{"compound": "Sc2InAlN4", "space_group": "P4/mmm", "method": "HSE06 hybrid DFT", "computed smallest direct gap [eV]": 1.999}
{"compound": "Ti2AlN", "space_group": "P63/mmc", "measured": "bulk modulus 169 GPa (MAX phase)", "method": "DFT (PBEsol)", "bulk modulus [GPa]": 166}